| Crystal | Space group | Case | Theory | Remark | Arrhenius activation energy at 300 °C of the net-transport (not tracer) diffusivity of Si (along c) [eV] | Log10 of the net-transport (not tracer) diffusivity of Si in cm²/s at 100 °C (along c) | Log10 of the net-transport (not tracer) diffusivity of Si in cm²/s at 300 °C (along c) | Log10 of the net-transport (not tracer) diffusivity of Si in cm²/s at 400 °C (along c) |
|---|---|---|---|---|---|---|---|---|
| MoSi2 | I4/mmm, #139 | Mo-rich by 0.2 at.% | RPBE + transition-state theory with r2SCAN vibrations | the same calculation in r2SCAN missed its lab check on diffusion in compounds; may not be converged with the cell's size; a lower path may exist | 1.94 | -28.1 | -19.0 | -16.5 |